First-principles data

At the r²SCAN+rVV10 level, ZnInGaTeSe<sub>3</sub>(001) surface (space group No. 1) (half a layer of Ga termination above Te, from the bulk band edges) shows an ionisation energy of 5.59 eV. According to hybrid DFT (HSE06), SrBi<sub>2</sub>Se<sub>4</sub>(0001) surface (space group No. 166) (Se termination above Bi, from the bulk band edges) has an ionisation energy of 6.09 eV.